Calculated properties

When BiAgRbCs (Amm2, No. 38) is calculated with r²SCAN, the polycrystalline longitudinal sound velocity is 2.010 km/s, the shear sound speed (polycrystalline) is 0.999 km/s and the elastic Debye temperature θ$_D$ is 95.73 K.
We ran SevenNet-l3i5 (machine-learned potential) on Rh21NiPt2 (Immm) and found that its volume is 14.2 A^3/atom.
When ScAgCr2O8 (I-4m2) is calculated with r²SCAN, the volume is 12.4 A^3/atom.
When InScN$_2$ (P3m1, No. 156) (-2.4% uniaxial deformation along [0001]) is calculated with WC, the direction-averaged hole mass m$_h$ (harmonic mean) is 0.575 mₑ.
When Pd$_6$AlHf (P4/mmm, No. 123) is calculated with HSE06 (remark: doubtful: it includes the strain energy of another functional's geometry), the formation energy from the elements is -0.92 eV per atom.
When Zn$_4$CdO$_5$ (I4/mmm, No. 139) is calculated with HSE06, the calculated band gap is 1.46 eV.
We ran PBEsol on InGdS$_2$ (R$\bar{3}$m, No. 166) and found that its unit cell dimension a is 3.962 Å, its cell length c is 22.08 Å, its density ρ is 5.579 g/cc and its avg. NN distance r$_{NN}$ is 2.847 Å.
We ran r²SCAN on AlZn$_2$AgTe$_4$ (I$\bar{4}$2m, No. 121) and found that its elastic Debye temperature θ$_D$ is 212.7 K.